Computed values

With ωB97M-V/SMD//B3LYP-D4, we obtain for the second transition state in the aqueous cleavage of the Si-O bond of Si(OSiH3)2(SiH3)-OSiH3 (a cluster model of silicon's native oxide) by H3PO4 (3 further explicit waters, etchant at 1 mol/L, associative path; at this point: Si-O breaks and H transfer) a Wiberg bond order between the central Si and the leaving O of 0.43, an intrinsic atomic orbital (IAO) charge on the Si center of 1.47 e and an intrinsic atomic orbital (IAO) charge of the departing oxygen of -0.92 e.
With ωB97M-V/SMD//B3LYP-D4, we obtain for the fourth transition state in the aqueous cleavage of the Si-O bond of SiF3-OGa(OH)2(H2O) (a cluster model of a silicate of Ga) by HF (3 further explicit waters, etchant at 1 mol/L, associative path; at this point: H transfer) a Wiberg bond order between the central Si and the leaving O of 0.44, an intrinsic atomic orbital (IAO) charge on the Si center of 1.98 e and an intrinsic atomic orbital (IAO) charge of the departing oxygen of -0.81 e.